First-principles data

Q: What does WC give for the (100) surface of AgAuS (space group Cmcm) (4.5 Å film)?
A: The VBM depth below vacuum is 5.10 eV.

Q: What does DFT-PBEsol give for Mg2SiGeP4 (space group I-4) (remark: doubtful)?
A: The static dielectric constant κ is 11.8.